CaMg6NiO8 in P4/mmm was studied in r2SCAN+U, where its electron effective mass in the ab plane equals 3.3 m₀.